Calculated properties

At the HSE06 hybrid DFT level, an isolated sheet of α-titanium nitride bromide (Pmmn) (1 layer) shows a theoretical lowest direct bandgap of 1.621 eV.
According to rev-vdW-DF2, MoSSe (P-3m1) has a theoretical lowest direct bandgap of 1.588 eV.